Simulation summary

When Ni2TiMg3 (space group Fd-3m) is calculated with r2SCAN, the absorption cross section per particle volume (C_abs/V) for a small sphere immersed in water, 400 to 700 nm is 11 μm²/μm³ and the absorption cross section per particle volume (C_abs/V) for a small sphere immersed in water, 700 to 1350 nm is 3.9 μm²/μm³.
We ran r2SCAN on Rh3ScP2 (space group C2/m) and found that its absorption cross section per particle volume (C_abs/V) for a small sphere immersed in water, 400 to 700 nm is 12 μm²/μm³ and its absorption cross section per particle volume (C_abs/V) for a small sphere immersed in water, 700 to 1350 nm is 4.3 μm²/μm³.